Simulation summary

Task: estimate the DD-PBE0 on HSE06 geometries result for the Sc-W pair (Sc_Hf–W_Hf) in monoclinic hafnium dioxide (charge -1, spin 1, about C1 symmetry, nucleus: Hf with 7 O at 2.04 to 2.25 Å, 3.42 Å from the atom with the most spin).
Answer: net spin on the atom (in its Voronoi cell) 0.006 electrons